DFT results

Calculations on SiH2Cl2 on fluorinated bixbyite In2O3(111) (3.4 bridging F/nm²) (coverage 0.56 per nm², intact) with r2SCAN+rVV10 (remark: partly dissociated, with a bond stretched by over 18%; at best metastable, as a reacted form is lower in r2SCAN+rVV10; a bond of the surface opens) yield a shortest bond from adsorbate Cl to surface In of 2.56 Å, a shortest bond from adsorbate Si to surface F of 1.62 Å, a largest change in Si-Cl bond length on adsorption of 0.444 Å and a largest change in Si-H bond length on adsorption of -0.012 Å.